Simulation summary

Formula; System; Theory; Remark; Result
atomic Br adsorbed on bare cubic TaN(100), distorted; adsorbate surface density 0.65 × 10¹⁸ m⁻²; rev-vdW-DF2; "the same calculation in r2SCAN+rVV10 missed its lab check; the thin slab distorts; the surface is metastable, as it has a lower form"; "adsorption energy E_ads (negative = exothermic) -3.85 eV; adsorption energy referenced to half a gas-phase Br₂ molecule -2.61 eV"
O-vacancy defect in an a-Ga-Zn-O film composition of Ga:Zn = 1:5 (atomic); S3 (150-atom structural model); HISS; "a learned potential made the glass; not checked against measurements"; macroscopic migration barrier, highest saddle on the easiest long-range path minus deepest-site energy, q = +2 1.67 eV